- MgFBr in P63/mmc, +1.2% uniaxial strain along [1-100]: r2SCAN atomic volume 23.0 Å³ per atom
- InAlO3 in Cc: PBE atomic volume 15.4 Å³ per atom
- TiTaNbRu9 in P4mm: MACE-MPA-0 (machine-learned potential) atomic volume 14.8 Å³ per atom
- CoNiAl2 in P4/mmm, +2.4% biaxial strain in the (100) plane: LDA atomic volume 11.3 Å³ per atom